DFT results

Q: What does GAM give for a Mo-for-Ta substitution (MoTa) (15-fold site) in Ta₃GaC (tantalum gallium carbide) [Cmcm, No. 63] (1 in 18)?
A: The density of states within about 0.4 eV of the Fermi energy is 0.386 states/eV per atom.